Computed values

cubic Zr2Ir6B (space group Fm-3m, No. 225)
functional: rev-vdW-DF2
density of states within about 0.2 eV of the Fermi level: 0.394 states/eV per atom

GaAlP2 (space group P2/m), (001) surface, 6.5 Å film
functional: HSE06 hybrid DFT
surface energy: 0.7 J/m2

hexagonal SrCu3Si2 (space group P6_3/mmc, No. 194), (10-10) face, 10.4-Å-thick slab
functional: HSE06 hybrid DFT
remark: doubtful: it includes the strain energy of another functional's geometry
surface energy: 1.1 J/m2

monoclinic TeOSe (space group P2_1/m, No. 11), P on the Se site, 1 of 8 replaced
functional: DSH
calculated gap between filled and empty levels: 1.034 eV
net spin moment of the cell: 1 μB
largest spin moment on one atom: 0.523 μB

tetragonal Pd5Au4Bi (space group P4/mmm, No. 123), (110) face, 9.5-Å-thick slab
functional: HISS
calculated band gap: 0.0 eV

hexagonal Nb4GaC2P (space group P-6m2, No. 187), Li on the Ga site, 1 of 4 replaced
functional: DFT (PBEsol)
substitution energy: 1.4 eV

TaB2 (space group P-3m1), Rh substituting for Ta, 1 in 18
functional: mBEEF
density of states within about 0.4 eV of the Fermi level: 0.261 states/eV per atom

cubic Mg2SiO4 (space group Fd-3m, No. 227), Au on the Si site, 1 of 8 replaced
functional: DFT (PBEsol)
calculated widest gap near the Fermi level: 3.261 eV
calculated gap between filled and empty levels: 0.621 eV
observed: undoped Mg2SiO4 (forsterite, Pnma): band gap = 8.8 eV

monoclinic Ba3NF3 (space group P2_1/m, No. 11), As on the N site, 1 of 4 replaced
functional: DD-r²SCANH
calculated widest gap near the Fermi level: 3.185 eV
calculated gap between filled and empty levels: 3.185 eV

Hg2MnTcF12 (space group C2/m)
functional: r²SCAN+D3(BJ)
volume: 13 Å³/atom

trigonal Ga6Se5S (space group P3m1, No. 156), neutral Se monovacancy (site 2 of 5), supercell size: 36 atoms
functional: PBE0
calculated widest gap near the Fermi level: 1.488 eV
calculated gap between filled and empty levels: 1.488 eV

trigonal Ag8CuIn3 (space group P3m1, No. 156)
functional: r2SCAN meta-GGA
lattice constant a: 3.008 Å
lattice constant c: 28.81 Å

tetragonal Ca5Au4Ge (space group P4/mmm, No. 123), (110) face, 7.5-Å-thick slab
functional: HISS
remark: doubtful: it includes the strain energy of another functional's geometry
surface energy: 0.6 J/m2

tetragonal Mn2Fe3Ni3 (space group P4mm, No. 99), Cu on the Ni site (next to 4 Fe, 4 Mn and 4 Ni), 1 of 12 replaced
functional: r2SCAN meta-GGA
remark: doubtful
substitution energy: 0.3 eV

trigonal V3CoNi2Si3 (space group P3m1, No. 156), neutral Si antisite on the Ni site (next to 1 Si and 7 V), supercell size: 36 atoms
functional: DFT-LDA
density of states within about 0.4 eV of the Fermi level: 0.758 states/eV per atom

monoclinic Cs2AuCuSe2 (space group C2/m, No. 12), (010) face, 5.4-Å-thick slab
functional: HSE06 hybrid DFT
remark: doubtful
calculated band gap: 2.2 eV

triclinic YSc2Hf3C5N (space group P1, No. 1)
functional: PET-OMAD-S (machine-learned potential)
bulk modulus: 189 GPa

MnCo2NiPt4 (space group Fmm2)
functional: MGGAC
calculated band gap: 0.0 eV

tetragonal Cd3Zn3S4Se2 (space group P-4m2, No. 115), Te on the Se site, 1 of 4 replaced
functional: HSE06 hybrid DFT
calculated widest gap near the Fermi level: 1.841 eV
calculated gap between filled and empty levels: 1.841 eV

PbS (space group P21/m)
functional: HSE06 hybrid DFT
calculated band gap: 1.0 eV
observed: PbS (phase not stated): band gap = 0.4 eV (298 K, depends on assumed effective masses, p-n junction measurements)

orthorhombic ScNiZn4 (space group Pmma, No. 51)
functional: r2SCAN meta-GGA
lattice constant a: 7.068 Å
lattice constant b: 3.948 Å
lattice constant c: 6.449 Å

trigonal Ga6N2P3As (space group P3m1, No. 156), neutral P monovacancy (site 1 of 3), supercell size: 36 atoms
functional: r²SCAN+D3(BJ)-ATM
remark: doubtful: the moment doesn't fit the electron count, so bands are partly filled on this k-mesh
calculated gap between filled and empty levels: 0.000 eV

monoclinic Sc2V2O7 (space group C2/m, No. 12), (010) face, 8.9-Å-thick slab
functional: DFT (PBEsol)
net moment: 0.2 μB/atom

Y12Ni6Sn (space group Im-3), Ag substituting for Ni, 1 in 12
functional: r2SCAN meta-GGA
lattice constant a: 9.770 Å
mean distance from the doped site to its 7 nearest neighbours: 2.888 Å
change in volume per atom: 1.243 %